DFT results

The reaction Hf-O + HBr → Hf-Br + H-O of one molecule with one Hf-O bond in amorphous HfAl2O5 (at one 2.04 Å bond picked for a low transition state and for a low product, with the attacked Hf bonded to 7 O, and the leaving O to 3 Hf at angles of 99° and 111° to the bond, in the product) was studied in r2SCAN+rVV10 (remark: a learned potential made the glass; other bonds change too; the molecule falls apart with no barrier), where its Hf···O separation of the attacked centre and the leaving atom equals 3.86 Å, its separation between the Hf under attack and the incoming molecule's Br equals 2.78 Å, its separation of the migrating hydrogen from the molecule-derived bromine equals 2.00 Å and its separation between the departing oxygen and the hydrogen being transferred equals 0.99 Å.